Simulation summary

WCaBa2O6 [No. 87], neutral Li interstitial, 30-atom cell by LDA => greatest distance moved by any host atom 0.367 Å